{"formula": "SrAg2Zn", "sg": "No. 160", "xc": "LDA", "volume per atom [Å³ per atom]": 22.7}